When F48Se7V (space group R-3, No. 148) is calculated with HSE06+D3 (remark: the magnetic order is undecided), the net spin moment is 0.0 Bohr magnetons per atom.
We ran r2SCAN meta-GGA on NiV2O6 (space group P-1) and found that its bulk elastic modulus is 113 GPa.
When AgGaMgSe3 (space group I-42d, No. 122) is calculated with HSE06 hybrid DFT, the calculated minimum direct energy gap is 2.01 eV.
When the (021) facet of Ca2InN (space group Cmcm, No. 63) is calculated with DFT-LDA, the surface energy σ is 0.9 J/m2.